With r2SCAN, we obtain for CdInV2O6 (Pmn21) a ρ_calc of 6.62 g cm⁻³, an energy above the convex hull of competing phases of 51 meV/atom, a cohesive energy per atom of 5.13 eV/atom and a DOS at EF of 0.18 per eV per atom.

Calculations on HfNdN2 (Fd-3m, No. 227) with PBE (remark: 4f moments left out) yield a net spin moment of 0.00 μB/atom.

Calculations on TaCu3Se2S2 (P-4m2, No. 115) with PBE yield a ΔHf of -0.58 eV/atom.

With r2SCAN+rVV10, we obtain for Ba2BiAt (P63/mmc) a ΔHf of -1.48 eV/atom.

With r2SCAN+rVV10, we obtain for TlPrTe2 (R-3m) a ρ_calc of 6.82 g cm⁻³ and an energy above the convex hull of competing phases of -25 meV/atom. As measured, TlPrTe2 (R-3m) has a density of 6.76 g/cm³ (α-NaFeO2 type, X-ray density).

With PBE, we obtain for Os4CaB4 (P4_2/n, No. 86) a ΔHf of -0.26 eV/atom.

Calculations on TiLuO3 perovskite with r2SCAN+U+rVV10 yield a net spin moment of 0.20 μB/atom.

With r2SCAN, we obtain for calcium metagermanate perovskite (Pnma, No. 62) a ΔHf of -2.47 eV/atom. In the lab, CaGeO3 (triclinic, P-1) shows a formation enthalpy of -1285.3 kJ/mol, or -2.6642 eV/atom (298 K).

With HSE06, we obtain for Rb5I4Br (P-6m2, No. 187) a calculated energy gap of 4.87 eV.

With r2SCAN, we obtain for Zr3Ca7Sb2O18 (P3, No. 143) a net spin moment of 0.00 μB/atom.

Calculations on a (111)-oriented Ir3W surface (Pm-3m, No. 221) with r2SCAN yield a WF of 5.40 eV.

With r2SCAN, we obtain for Au3Mn (Pmmn, No. 59) a max. atomic moment of 4.31 Bohr magnetons, a magnetisation μ0M of 0.76 T, an absolute spin polarisation at the Fermi level of 22 % and an energy change from FM to the most stable non-FM ordering of 26 meV per magnetic atom.